{"formula": "alpha-FeSO4", "sg": "Cmcm", "case": "start: r²SCAN", "xc": "spin-polarised G₀W₀@r²SCAN (with PBEsol+U's spin-orbit coupling added)", "band gap by G0W0 from r2SCAN with spin-orbit coupling [eV]": 3.91, "splitting of the conduction edge between the spins by G0W0 from r2SCAN with spin-orbit coupling [eV]": 0.00, "margin from the conduction edge up to the lowest empty d level by G0W0 from r2SCAN with spin-orbit coupling [eV]": 0.00}
{"formula": "fluorite-type SiO2", "sg": "Fm-3m", "xc": "GGA-PBE", "net magnetic moment [μB/atom]": 0.00}
{"formula": "AlRhLi₄Ge₂", "sg": "P4̄m2", "xc": "r²SCAN", "density [g/cm³]": 4.50, "cohesive energy [eV/atom]": 3.31, "states at Fermi level [per eV per atom]": 0.24}
{"formula": "Ca₅GeAs₂", "sg": "Ama2", "xc": "r²SCAN+rVV10", "formation energy [eV/atom]": -1.12}